{"compound": "GdIrO6Rb2", "space_group": "Fm-3m, cubic", "method": "DFT-r2SCAN", "electrons per atom (filled shells, Rb 4p)": 5.9, "band centre from the Fermi level (filled shells, Rb 4p) [eV]": -9.29, "electrons per atom (filled shells, Gd 5d)": 1.3, "band centre from the Fermi level (filled shells, Gd 5d) [eV]": -3.30, "electrons per atom (filled shells, Gd 4f)": 7.1, "band centre from the Fermi level (filled shells, Gd 4f) [eV]": -3.10}
{"compound": "BiInTi", "space_group": "Fddd, orthorhombic", "method": "DFT-r2SCAN", "electrons per atom (filled shells, Ti 3d)": 3.0, "band centre from the Fermi level (filled shells, Ti 3d) [eV]": -1.35, "electrons per atom (filled shells, In 5s)": 1.3, "band centre from the Fermi level (filled shells, In 5s) [eV]": -5.19, "electrons per atom (filled shells, In 5p)": 2.0, "band centre from the Fermi level (filled shells, In 5p) [eV]": -2.73}
{"compound": "CGe2V2Y2", "space_group": "I4/mmm, tetragonal", "method": "DFT-r2SCAN", "electrons per atom (filled shells, Ge 4p)": 3.2, "band centre from the Fermi level (filled shells, Ge 4p) [eV]": -2.68, "electrons per atom (filled shells, C 2p)": 3.3, "band centre from the Fermi level (filled shells, C 2p) [eV]": -3.82}
{"compound": "C2N2OSc6", "space_group": "C2/m, monoclinic", "method": "DFT-r2SCAN", "electrons per atom (filled shells, N 2p)": 4.3, "band centre from the Fermi level (filled shells, N 2p) [eV]": -3.43}